monoclinic RbFePBr [No. 9], +2% uniaxial strain along [001] / DFT-PBEsol (remark: doubtful) / longest distance from Rb to its first shell of neighbours: 3.884 Å / mean transverse strain: -0.745 %
trigonal InGaAlN₃ [No. 156], +0.75% biaxial strain in the (0001) plane / DFT-PBEsol / strain normal to the (0001) plane: -0.426 %
tetragonal HfW₂VO₈ [No. 115] / DFT (r2SCAN) / energy of formation: -2.57 eV/atom
rhombohedral ordered Cd₀.₅Zn₀.₅Te [No. 160], +2% biaxial strain in the (0001) plane, other dimensions held / PBE+rVV10L / calculated smallest direct gap: 0.506 eV